DFT results

Formula & Case & Method & Remark & Result \\
\hline
orthorhombic germanium selenide & substitutional Ce on the Ge site & r2SCAN+rVV10 & - & nearest-neighbour Ce–Se distance, charge state +1 2.96 angstrom; Ce displacement from the ideal lattice site, charge state +1 0.64 angstrom \\
SiF3 adsorbed on Si-terminated IrSi(011) (axes b < a < c) precovered with 5.1 Cl per nm² & supercell area of 1.57 nm² & RPBE//rev-vdW-DF2 & the same calculation in rev-vdW-DF2 missed its lab check on clean surfaces & ΔE_form with HF, SiH4 and H2 gases as the energy reference -3.10 eV; change in adsorption energy relative to the clean surface (positive = weaker binding) 1.01 eV \\
hexagonal BN & Va_B–N_B, at the measured lattice, charge -2, spin 1/2, about C1 symmetry, nucleus: B with 3 N at 1.43 to 1.47 Å, 2.46 Å from the atom with the most spin & r2SCAN on HSE06 geometries & - & CQ(¹¹B) 3.49 MHz; spin density integrated over the atom's Voronoi cell 0.006 electrons \\
C on O's site with added H near the interface of amorphous Al2O3 on amorphous InGaZn4O7 & 6.6 Å into the amorphous InGaZn4O7 from interface 1 & HISS & one site in one model; a metastable level in HSE06; the glass itself may hold the carrier; the passivant doesn't stay bonded at the defect; includes a wider rearrangement of the stack; the same calculation in HSE06 missed its lab check & thermodynamic charge-state transition energy (+2/+1) measured from the valence band top of amorphous InGaZn4O7 2.86 eV; thermodynamic charge-state transition energy (+1/0) measured from the valence band top of amorphous InGaZn4O7 2.88 eV \\